Sc₃Rh₄Cu (R-3m) was studied in DFT (r2SCAN), where its volume per atom equals 15.4 A^3/atom.

TlAgMnI₄ (I-4) was studied in r2SCAN+U+rVV10, where its theoretical smallest valence-to-conduction band separation at the same k-point equals 2.95 eV and its theoretical band gap with SOC equals 2.51 eV.

Within r2SCAN+rVV10, AuIn₂Te₄ (P3m1) is found to have a reflectance trough wavelength of 700 nm and a dip reflectance of 28 %.

Within DFT (r2SCAN), CaBiTaO6 (P-31c) is found to have a bulk modulus B of 98 GPa.